First-principles data

DFT-PBEsol run on BiSr2F2 (I4/mmm, #139) finished: computed electronic band gap = 0.00 eV
DFT (LDA) run on SnBr2I2 (C2/c, #15), at p = 4.5 GPa finished: mean atomic volume = 30.1 Å³/atom
DFT-r2SCAN run on RuSi (F-43m) finished: formation energy per atom = 0.26 eV/atom [lab value: RuSi (phase not stated): formation enthalpy -15.9 kcal/mol (298 K)]
rVV10 run on BiLiOSe (P4/nmm, #129) finished: lowest optical phonon frequency at Γ (imaginary shown as negative) = 38.11 cm^-1
DFT-r2SCAN run on K3InI4 (I4/mmm), +3% uniaxial strain along [100] finished: lattice parameter c = 14.11 Å, ρ = 3.401 g/cm³, mean distance to the closest neighbouring atom = 3.517 Å, shortest In–neighbor distance in the first coordination shell = 3.513 Å, longest In bond length in the first coordination shell = 3.636 Å, mean ε_trans = -0.297 %
DFT-HSE06 run on In3NPSb (P1) finished: computed electronic band gap = 0.00 eV
DFT-r2SCAN run on Al2BaTe4 (I422, #97) (remark: without LO-TO splitting) finished: ω_max(Γ) = 353 cm^-1
vdW-DF2 run on CaHOBr (P63mc, #186) finished: formation energy per atom = -2.31 eV/atom
DFT-PBEsol run on HfZrO4 (P21/c) finished: computed min. direct gap = 3.675 eV
DFT-r2SCAN run on HgCdSSe (R3m, #160) finished: ρ = 6.420 g/cm³, mean distance to the closest neighbouring atom = 2.596 Å, unit-cell parameter a = 4.263 Å, lattice parameter c = 41.80 Å, mean Hg-site bond distance (CN = 4) = 2.607 Å
DFT-PBEsol run on AlGaInP3 (Pmm2, #25) (remark: doubtful) finished: electron band mass = 0.24 m_e
Stillinger-Weber (force field) run on Hg4Cd2TeS3Se2 (P1, #1) finished: polycrystalline transverse sound velocity = 1.838 km s⁻¹, elastic Debye temperature θ_D = 203.4 K
DFT-PBEsol run on Ca4AsBiO (I4mm, #107) (remark: doubtful) finished: total (electronic + ionic) dielectric constant = 20.8
DFT-r2SCAN run on Zn3Al (Imm2) (remark: without LO-TO splitting) finished: ω_max(Γ) = 303 cm^-1
rMS-RPBEl run on Pt2SnS2Te4 (C2/m, #12) finished: D(E) averaged from about 0.4 eV below to about 0.4 eV above E_F = 0.263 states/eV per atom
CHGNet 0.3.0 (machine-learned potential) run on Cu4AuEr (F-43m, #216), ε_biax = +2.4% in the (001) plane finished: energy difference ΔE with respect to the unstrained lattice = 4.985 meV/atom, average in-plane stress (σ_xx + σ_yy)/2 (tensile > 0) = 2.057 GPa
PET-OMAD-S (machine-learned potential) run on NaKRbP (P63mc, #186) finished: B_0 = 16 GPa
DFT-PBEsol run on Zr3Ti2NbN6 (C2/m) finished: mean atomic volume = 10.8 Å³/atom
DFT-r2SCAN run on MgBaOS (P63mc, #186) finished: computed electronic band gap = 3.94 eV
HSEsol run on CoMo3 (Cmmm, #65) finished: computed electronic band gap = 0.00 eV
DFT-PBEsol run on PtPdBa2Ge6 (Amm2, #38) finished: formation energy per atom = -0.67 eV/atom
DFT-PBEsol run on CdBaO2 (P3121, #152) finished: lowest optical phonon frequency at Γ (imaginary shown as negative) = 23.57 cm^-1, mean electronic dielectric constant ε_∞ = 4.552, orientationally averaged refractive index in the long-wavelength limit = 2.134
RPA@r2SCAN run on TaHfSi2C4 (P3m1, #156) finished: formation energy per atom = -0.08 eV/atom
DFT-r2SCAN run on ZrCoBi (F-43m), +1% uniaxial strain along [110] finished: ρ = 10.04 g/cm³, mean distance to the closest neighbouring atom = 2.669 Å, shortest Zr–neighbor distance in the first coordination shell = 2.666 Å, longest Zr bond length in the first coordination shell = 2.697 Å, mean ε_trans = -0.286 %